1. tetragonal CaSnS2 (space group P4/mmm), (001) plane strained biaxially by +3%: B3LYP E(ε) − E(0) 15.51 meV/atom, average in-plane stress (tensile positive) 3.230 GPa
2. tetragonal AlNbO4 (space group I41md), shear strain of +1.5% between the [001] and [100] directions: TM E(ε) − E(0) 0.753 meV/atom, shearing stress 1.484 GPa